* trigonal Cs2Ni2As2O3(AsO4)2 (P3): r²SCAN+U volume 17.2 Å³/atom